Computed values

Ta2Nb4MoC7 (R-3m, #166) was studied in MACE-MPA-0 (machine-learned potential), where its incompressibility equals 347 GPa.
Within PET-MAD-S 1.6 (machine-learned potential), TaNb2Mo2W (C2/m, #12) is found to have an incompressibility of 162 GPa.